DFT results

Formula & Case & Method & Principal ¹³C hyperfine value (smallest in size) [MHz] & Principal ¹³C hyperfine value (middle in size) [MHz] & Principal ¹³C hyperfine value (largest in size) [MHz] & Core-polarization part of the isotropic ¹³C hyperfine coupling [MHz] \\
\hline
4H-silicon carbide & Mg–vacancy complex (Mg_{Si}–v_{C}), 4H polytype, charge +1, spin 1/2, on the hexagonal site of Si and the quasi-cubic site of C, about C1 symmetry, nucleus: C with 3 Si at 1.82 to 1.84 Å and 1 Mg at 2.09 Å, 3.39 Å from the atom with the most spin & HSE06 & 4.41 & 4.70 & 23.7 & -6.98 \\